clean TiN (100) facet, MoF6 adsorbed on a full inhibitor layer of pyridine (bound by pyridine → C5H4N* + ½ H2; 4.5 per nm²), A = 1.78 nm² per cell; rev-vdW-DF2//r2SCAN+rVV10 (remark: not checked against measurements; its electronic state is in doubt; the adsorbed precursor is ionized, so this holds only at about one per cell); E_ads of the molecule (negative = bound) -1.89 eV
silicon carbide [P63mc, No. 186], Si_C at the (4,1) SF on (0001), 4H polytype, Zhdanov notation read towards the Si face, charge state 0; PBEsol on rescaled r2SCAN geometries (VASP) (remark: not checked against measurements); stacking-fault segregation energy (site closest to the fault plane, bulk k-site reference, negative if favorable) 0.026 eV; E_seg at the lowest-energy site near the fault (referenced to the cubic site in the bulk, negative means bound) -0.006 eV
Ge-substituted 4H-SiC (P63mc, dopant concentration 7.6×10²⁰ cm⁻³, 1.56% of C positions), periodically repeated neutral dopants, k site coordinated by 4 Si, r2SCAN lattice constants of the pristine host, site symmetry 3m, no SOC; LAK on r2SCAN geometries (remark: not checked against measurements; another form is close in energy, and other methods may prefer it); conduction electron group velocity as a fraction of the undoped band's at the filling level for one electron per dopant atom, corrected for folding by the dopant superlattice 0.97; unfolded conduction-band spectral weight at the Fermi level expected for one electron per dopant 93 %; germanium admixture in the conduction band at the level reached if each dopant gave one electron 1.9 %; projected weight of the undoped conduction band on the atom to be replaced, at the level one electron per dopant would reach 0.7 %
SiH2Cl2 adsorbed on bare Pd(111), coverage 0.95 per nm², reacted: split into SiCl2 (on Pd) and 2 × H (on Pd), 2 Si-H bonds opened; vdW-DF2; d_min(Si_ads-Pd_surf) 2.31 angstrom
calcium fluoride [Fm-3m, No. 225], fluorite lattice, pulled along [100], free to deform laterally and in shear; RPBE (remark: past the first instability in r2SCAN); σ_true at 27.5% tensile strain 26.3 GPa; σ_true at 30% tensile strain 27.6 GPa; σ_true at 32.5% tensile strain 28.7 GPa; σ_true at 35% tensile strain 29.7 GPa; σ_true at 37.5% tensile strain 30.5 GPa; σ_true at 40% tensile strain 31.1 GPa
Ru(0001) (clean) vs. a-Ta2O5 (4.7 OH nm⁻²), initial uptake of tricarbonyl(trimethylenemethane)ruthenium after the inhibitor aniline (100 Pa; a layer with a one-molecule gap in each cell wherever it stays), precursor supplied at 10 Pa; transition-state theory on r2SCAN+rVV10 (no better than guessing on published processes) (remark: this method missed its lab check on sticking probabilities; first steps on ideal surfaces, not a film's selectivity; one patch of a glass that a learned potential made; the limits are for a further step that takes 1 s or no time; the slab has a lower form; this approach missed its lab check on selectivity; uptake on Ru(0001) may be too high; uptake on Ta2O5 may be too low); lower limit of the common logarithm of the Ru(0001)-to-Ta2O5 uptake-rate ratio at 150 °C 7.5; lower limit of the common logarithm of the Ru(0001)-to-Ta2O5 uptake-rate ratio at 250 °C 11.3; lower limit of the common logarithm of the Ru(0001)-to-Ta2O5 uptake-rate ratio at 350 °C 10.4; maximum log10 ratio of uptake rates, Ru(0001) over Ta2O5, at 150 °C (upper bound) 8.7; maximum log10 ratio of uptake rates, Ru(0001) over Ta2O5, at 250 °C (upper bound) 13.5; maximum log10 ratio of uptake rates, Ru(0001) over Ta2O5, at 350 °C (upper bound) 14.2
the first transition state in the aqueous cleavage of the Si-O bond of Si(OH)3-OSiH3 (a cluster model of SiO2) by acid hydrolysis with H3O⁺, no further explicit waters, etchant at 1 mol/L, associative path; at this point: Si-O forms; B3LYP-D4/C-PCM; interatomic distance r(Si-O) for the bond to the departing group 1.752 angstrom; imaginary frequency (absolute value) 71 cm⁻¹; d(Si–O) of the forming bond 2.937 angstrom; forming bond–leaving group bond angle 165 deg
reaction Ni(acac)2(g) + 4 SiH3Cl(g) → NiSi2(s) + 2 SiCl2(g) + 3 C2H2(g) + 4 CO(g) + 10 H2(g), acac: acetylacetonate; CCSD(T) with measured sublimation enthalpies and rev-vdW-DF2's formation energy of the solid; reaction enthalpy ΔH at T = 298 K 11.56 eV
Ge(100)-(2×1), with one Cl on each dimer atom, etch step (*Ge)2(*GeCl)GeCl + HCl(g) → (*Ge)2GeCl2 + *GeHCl (HCl breaking the Ge-Ge dimer bond), 1.28 nm² cell; HSE06-D3(BJ)//r2SCAN+rVV10 with a ωB97M-V cluster correction (remark: not checked against measurements); adsorption energy of the reactant in the initial state, negative when bound -0.15 eV; reaction energy referenced to the separated reactants 0.08 eV
reaction Mo(HN(CH3)2)(N(CH3)2)2(NH)* → Mo(N(CH3)2)2(NH)* + HN(CH3)2* on Mo/N-terminated β-Mo2N(001); r2SCAN+rVV10//rev-vdW-DF2 (remark: the same calculation in rev-vdW-DF2 missed its lab check; the barrier may be too low, as DFT didn't follow the whole path); E_TS − E_IS, with the adsorbed reactant as initial state 1.10 eV
ABC-type thermal ALD of Ru on Ru(0001) (A = Ru(1,3-butadiene)(PhEt), B = NH3, C = H2), doses: 10 Pa for 2 s then 100 Pa for 10 s then 100 Pa for 10 s, with 5 s purges, PhEt: ethylbenzene; a mean-field microkinetic model on rev-vdW-DF2 (worse than guessing on published processes) (remark: this model missed its lab check; the precursor already loosens a ligand as it lands; the model has no sink for the precursor's carbon, so any that stays limits growth; self-limited growth, with solid C favoured; may be a numerical spike); net Ru atom uptake per ALD cycle at 300 °C 0.20 atoms/nm²
a-Al2O3 with an OH site density of 7.2 sites/nm², reaction C2H5O* + H* → EtOH at a full inhibitor layer of ethanol (bound by EtOH + OH* → C2H5O* + H2O; 5.4 per nm²), A = 1.11 nm² per cell; rev-vdW-DF2//r2SCAN+rVV10 (remark: r2SCAN+rVV10 missed its lab check on layers' densities and losses; one patch of a glass that a learned potential made; the slab has a lower form); activation barrier 0.24 eV; E_rxn, adsorbed final state 0.02 eV; reaction energy to the separated products 0.75 eV; desorption energy E_des of the gas-phase product 0.73 eV